Calculated properties

C6H8O4 (space group P1), at 2 GPa | r²SCAN+D3(BJ) | distance from O to its farthest first-shell neighbor: 1.440 Å